bare Ru(0001), C atom (bonded to 3 H and C) of intact adsorbed Si(nPr)(OMe)3, coverage 0.63 per nm²
functional: RPBE ΔSCF on r2SCAN+rVV10 geometries
remark: its lab check passed, but had no case like this
C 1s binding energy (referenced to the Fermi level, calibrated to one measured line): 284.53 eV

clean (1̄11) face of ZrO₂ in the monoclinic phase, C atom (in C3H9OSi; bonded to 3 H and Si; one of 3 alike) of reacted SiMe3(OH) (split into C3H9OSi (on Zr) and H (on O)), coverage 0.75 per nm²
functional: HSE06 ΔSCF on r2SCAN+rVV10 geometries
remark: its lab check passed, but had no case like this; other products may be lower
C 1s core-level binding energy (CLBE, from the surface's pre-adsorption vacuum level, aligned to one measured peak): 289.20 eV

clean Cu(111), C atom (bonded to 3 H and Al) of intact adsorbed AlMe, coverage 1.14 per nm²
functional: RPBE ΔSCF on r2SCAN+rVV10 geometries
remark: its lab check passed, but had no case like this; the hole is probably overscreened in this small cell
C 1s binding energy (referenced to the Fermi level, calibrated to one measured line): 283.80 eV

pristine am-Al₂O₃ surface, C atom (bonded to 3 H and C; one of 2 alike) of intact adsorbed acetylacetone (enol), coverage 0.90 per nm²
functional: HSE06 ΔSCF on r2SCAN+rVV10 geometries
remark: one small patch, and a learned potential made the glass; at best metastable, as a reacted form is lower
C 1s core-level binding energy (CLBE, from the surface's pre-adsorption vacuum level, aligned to one measured peak): 290.89 eV

α-cristobalite SiO2(101) with 4.9 single silanols per nm², C atom (bonded to H, 2 C and Sc; C-C 1.42 Å, C-Sc 2.46 Å; one of 8 alike) of intact adsorbed Sc(MeCp)3, coverage 0.61 per nm²
functional: HSE06 ΔSCF on r2SCAN+rVV10 geometries
remark: its lab check passed, but had no case like this; partly dissociated, with a bond stretched by over 18%
C 1s core-level binding energy (CLBE, from the surface's pre-adsorption vacuum level, aligned to one measured peak): 289.21 eV

hydrogen-free diamond(100) (2×1) symmetric-dimer surface, surface C atom (bonded to 3 C, and to C of the adsorbate; 0.2 Å above the adsorbate-free surface's top heavy atom; one of 2 alike) beside reacted AlMe2Cl (split into CH2AlCl (on C), CH3 (on C) and H (on C)), coverage 0.99 per nm²
functional: HSE06 ΔSCF on r2SCAN+rVV10 geometries
remark: its lab check passed, but had no case like this; other products may be lower
C 1s core-level binding energy (CLBE, from the surface's pre-adsorption vacuum level, aligned to one measured peak): 290.71 eV
ΔEB(C 1s) relative to the substrate line: -0.29 eV

clean GaAs(110) surface, C atom (bonded to 3 H and N; one of 8 alike) of intact adsorbed Zr(NMe2)4, coverage 0.74 per nm²
functional: HSE06 ΔSCF on r2SCAN+rVV10 geometries
remark: its lab check passed, but had no case like this
C 1s core-level binding energy (CLBE, from the surface's pre-adsorption vacuum level, aligned to one measured peak): 291.06 eV

hydroxylated m-HfO₂(1̄11) with terminal and bridging OH coverages of 2.3 and 2.3 nm⁻², C atom (bonded to 3 H and C) of intact adsorbed RuCpEt(CO)2, coverage 0.76 per nm²
functional: HSE06 ΔSCF on r2SCAN+rVV10 geometries
remark: its lab check passed, but had no case like this
C 1s core-level binding energy (CLBE, from the surface's pre-adsorption vacuum level, aligned to one measured peak): 289.70 eV

β-Si₃N₄(0001) surface with 6.0 OH and 6.0 NH groups per nm², C atom (bonded to 3 H and Ga; one of 3 alike) of intact adsorbed GaMe3, coverage 0.67 per nm²
functional: PBEsol ΔSCF on r2SCAN+rVV10 geometries
remark: its lab check passed, but had no case like this; the surface is metastable, as it has a lower form
C 1s core-level binding energy (CLBE, from the surface's pre-adsorption vacuum level, aligned to one measured peak): 288.86 eV

silicon (100) surface in the 2×1 reconstruction with one bromine atom bonded to each dimer atom, C atom (in CH3; bonded to 3 H, and to Si of the surface) of reacted InMe3 (split into C2H6BrIn (with Br from the slab, with no bond to the surface) and CH3 (on Si)), coverage 0.85 per nm²
functional: r2SCAN ΔSCF on r2SCAN+rVV10 geometries
remark: its lab check passed, but had no case like this; other products may be lower
C 1s core-level binding energy (CLBE, from the surface's pre-adsorption vacuum level, aligned to one measured peak): 288.53 eV

clean Cu₂O(111) surface, C atom (bonded to 2 H and 2 C; one of 2 alike) of intact adsorbed Ru(EtCp)2, coverage 0.81 per nm²
functional: r2SCAN ΔSCF on r2SCAN+rVV10 geometries
remark: its lab check passed, but had no case like this; another termination may be more stable; the surface is metastable, as it has a lower form
C 1s core-level binding energy (CLBE, from the surface's pre-adsorption vacuum level, aligned to one measured peak): 290.26 eV

clean AlN(101̄0) surface, C atom (bonded to H and 2 C, and to N of the surface) of intact adsorbed Ru(EtCp)2, coverage 0.59 per nm²
functional: r2SCAN ΔSCF on r2SCAN+rVV10 geometries
remark: its lab check passed, but had no case like this; partly dissociated, with a bond stretched by over 18%
C 1s core-level binding energy (CLBE, from the surface's pre-adsorption vacuum level, aligned to one measured peak): 290.73 eV

a-InGaZnO₄ with OH coverage of 6.9 nm⁻², C atom (in C6H17HfN2O; bonded to 3 H and N; C-N 1.47 Å) of the adsorbed product of the step O-Hf(NEtMe)3* + H2O → O-Hf(NEtMe)2(OH)* + HNEtMe (earlier: Hf(NEtMe)4 binds at O-H and loses NEtMe as HNEtMe), coverage 0.86 per nm²
functional: PBEsol ΔSCF on r2SCAN+rVV10 geometries
remark: its lab check passed, but had no case like this; one small patch, and a learned potential made the glass; the surface is metastable, as it has a lower form; the product may have lower forms
C 1s core-level binding energy (CLBE, from the surface's pre-adsorption vacuum level, aligned to one measured peak): 289.95 eV

clean Ta(110), C atom (in C6H18N3Ti; bonded to 3 H and N; C-N 1.47 Å; one of 5 alike) of the adsorbed product of the step Ti(NMe2)4 → Ti(NMe2)3* + NMe2*, coverage 0.81 per nm²
functional: r2SCAN ΔSCF on r2SCAN+rVV10 geometries
remark: its lab check passed, but had no case like this; the product may have lower forms
C 1s binding energy (referenced to the Fermi level, calibrated to one measured line): 285.64 eV

clean Ge(100)-p(2×2) with buckled dimers, C atom (in C9H17N2Zr; bonded to 3 H and N; one of 4 alike) of the adsorbed product of the step ZrCp(NMe2)3 → Zr(C5H5)(NMe2)2* + NMe2*, coverage 0.78 per nm²
functional: HSE06 ΔSCF on r2SCAN+rVV10 geometries
remark: its lab check passed, but had no case like this; the product may have lower forms
C 1s core-level binding energy (CLBE, from the surface's pre-adsorption vacuum level, aligned to one measured peak): 290.60 eV

clean Ir(111), C atom (in C4H10AlO; bonded to H, O and 2 C) of the adsorbed product of the step AlMe2(OiPr) → AlMe(OiPr)* + Me*, coverage 0.98 per nm²
functional: r2SCAN ΔSCF on r2SCAN+rVV10 geometries
remark: its lab check passed, but had no case like this; the product may have lower forms
C 1s binding energy (referenced to the Fermi level, calibrated to one measured line): 285.67 eV